* RuNi2Cu2 (R-3m): GGA-PBEsol density of states N(E) averaged over approximately E_F ± 0.2 eV 0.880 states/eV per atom, polycrystalline shear modulus in the Voigt-Reuss-Hill approximation 96.88 GPa, VRH Young's modulus 253.2 GPa, second-order elastic constant C11 388.4 GPa, second-order elastic constant C12 152.5 GPa, second-order elastic constant C13 129.1 GPa